{"formula": "indium mononitride(10-10)", "case": "12.3 Å film", "xc": "PBE", "surface energy [J/m²]": 1.18}
{"formula": "magnesium silicon diphosphide(010)", "sg": "Pna2_1, no. 33", "case": "4.0 Å film", "xc": "PET-OMAD-S (machine-learned potential)", "surface energy [J/m²]": 0.75}
{"formula": "Li2O", "sg": "Fm-3m", "case": "(110) surface, 4.9 Å film", "xc": "PBE+D3(BJ)", "surface energy [J/m²]": 1.63}
{"formula": "Sr2OS(11-20)", "sg": "R-3m, no. 166", "case": "5.9 Å film", "xc": "PET-MAD-S 1.6+D3(BJ) (machine-learned potential)", "surface energy [J/m²]": 1.07}
{"formula": "magnesium monoxide(110)", "sg": "F-43m, no. 216", "case": "6.5 Å film", "xc": "r²SCAN+D4", "remark": "doubtful: it includes the strain energy of another functional's geometry", "surface energy [J/m²]": 1.54, "lab value": "MgO (Fm-3m): mean surface energy 1 J/m² (298 K, in vacuum or inert gas)"}
{"formula": "Pb2SSe(110)", "sg": "P4/mmm, no. 123", "case": "6.0 Å film", "xc": "PBEsol", "surface energy [J/m²]": 0.18}
{"formula": "Zr3Te2S", "sg": "R32", "case": "(10-10) surface, 7.4 Å film", "xc": "PBEsol", "remark": "doubtful: it includes the strain energy of another functional's geometry", "surface energy [J/m²]": 1.20}
{"formula": "alpha-copper indium selenide(110)", "case": "10.2 Å film", "xc": "PBE", "remark": "doubtful: it includes the strain energy of another functional's geometry", "surface energy [J/m²]": 0.31}